First-principles data

formula	theory	remark	d_min(adatom–Ir) at the lowest-energy adsorption site [angstrom]	adatom height at the lowest-energy site, relative to the outermost atom of the clean surface [angstrom]	Bader charge in the most favourable adsorption site [e]	adatom local spin magnetic moment, magnitude, by Hirshfeld analysis at the energetically most favourable site [μB]
single W adatom on one pseudomorphic layer of Ir grown on Cu(111)	r2SCAN+rVV10	the adatom is metastable, as it's lower once it enters or rearranges the surface; the adatom is partly embedded, or the surface buckles under it; the added element's arrangement is assumed	2.35	1.84	0.96	0.00